First-principles data

Crystal  Symmetry  System  Theory  Calculated band gap E_g [eV]
Cs₂CeCl₆(0001)  P3̄m1  18.0 Å slab  HSE06  3.39